First-principles data

According to PET-OMAD-S+D3(BJ) (machine-learned potential), CdLi<sub>2</sub>SiTe<sub>4</sub> in I-42m, No. 121 has an elastic modulus C<sub>44</sub> of 10.51 GPa, a Hill-averaged Poisson ratio of 0.355, an isotropic aggregate V<sub>P</sub> of 3.109 km/s, a transverse elastic wave velocity in the polycrystal of 1.472 km/s and a Debye temperature from elastic wave velocities of 162.1 K. At the PET-MAD-S 1.6 (machine-learned potential) level, CdSTe<sub>3</sub>Zn<sub>3</sub> in R3m, No. 160 shows an elastic modulus C<sub>44</sub> of 19.33 GPa, a Hill-averaged Poisson ratio of 0.303, an isotropic aggregate V<sub>P</sub> of 3.795 km/s, a transverse elastic wave velocity in the polycrystal of 2.016 km/s and a Debye temperature from elastic wave velocities of 221.9 K. At the PBEsol level, Cu<sub>2</sub>TaTi in Fm-3m, No. 225 shows an elastic modulus C<sub>44</sub> of 60.59 GPa and a Hill-averaged Poisson ratio of 0.424. According to PET-OMat-S (machine-learned potential), Ta2V2WFe in P4mm has an elastic modulus C<sub>44</sub> of 57.07 GPa, a Hill-averaged Poisson ratio of 0.360, an isotropic aggregate V<sub>P</sub> of 4.735 km/s, a transverse elastic wave velocity in the polycrystal of 2.214 km/s and a Debye temperature from elastic wave velocities of 300.7 K. According to PET-OMat-S (machine-learned potential), HfPt<sub>4</sub>YZn<sub>2</sub> in P-6m2, No. 187 has an elastic modulus C<sub>44</sub> of 38.98 GPa, a Hill-averaged Poisson ratio of 0.347, an isotropic aggregate V<sub>P</sub> of 3.858 km/s, a transverse elastic wave velocity in the polycrystal of 1.866 km/s and a Debye temperature from elastic wave velocities of 237.7 K. At the MACE-MPA-0 (machine-learned potential) level, CNTaZr in P6<sub>3</sub>mc, No. 186 shows an elastic modulus C<sub>44</sub> of 89.90 GPa, a Hill-averaged Poisson ratio of 0.306, an isotropic aggregate V<sub>P</sub> of 6.451 km/s, a transverse elastic wave velocity in the polycrystal of 3.410 km/s and a Debye temperature from elastic wave velocities of 500.4 K. According to SevenNet-l3i5 (machine-learned potential), In3As2S in P-3m1 has an elastic modulus C<sub>44</sub> of 22.58 GPa, a Hill-averaged Poisson ratio of 0.344, an isotropic aggregate V<sub>P</sub> of 3.561 km/s, a transverse elastic wave velocity in the polycrystal of 1.738 km/s and a Debye temperature from elastic wave velocities of 204.0 K. At the PBEsol level, Ba<sub>2</sub>GeSi<sub>3</sub>Sr<sub>2</sub>Zn<sub>4</sub> in I4mm, No. 107 shows an elastic modulus C<sub>44</sub> of 27.00 GPa, a Hill-averaged Poisson ratio of 0.214, an isotropic aggregate V<sub>P</sub> of 3.999 km/s, a transverse elastic wave velocity in the polycrystal of 2.413 km/s and a Debye temperature from elastic wave velocities of 276.4 K. At the PET-OMAD-S (machine-learned potential) level, In2Al4P5Bi in P3m1 shows an elastic modulus C<sub>44</sub> of 25.85 GPa, a Hill-averaged Poisson ratio of 0.311, an isotropic aggregate V<sub>P</sub> of 5.100 km/s, a transverse elastic wave velocity in the polycrystal of 2.669 km/s and a Debye temperature from elastic wave velocities of 309.5 K. At the PET-OMat-S+D3(BJ) (machine-learned potential) level, Hf<sub>3</sub>Se<sub>5</sub>Te in R3, No. 146 shows an elastic modulus C<sub>44</sub> of 15.62 GPa and a Hill-averaged Poisson ratio of 0.184. At the SevenNet-l3i5+D3(BJ) (machine-learned potential) level, ClFGdI in R3m, No. 160 shows an elastic modulus C<sub>44</sub> of 4.58 GPa and a Hill-averaged Poisson ratio of 0.289. At the SevenNet-l3i5+D3(BJ) (machine-learned potential) level, CsIO<sub>6</sub>Sr<sub>2</sub> in R-3, No. 148 shows an elastic modulus C<sub>44</sub> of 20.25 GPa, a Hill-averaged Poisson ratio of 0.304, an isotropic aggregate V<sub>P</sub> of 4.152 km/s, a transverse elastic wave velocity in the polycrystal of 2.204 km/s and a Debye temperature from elastic wave velocities of 280.7 K.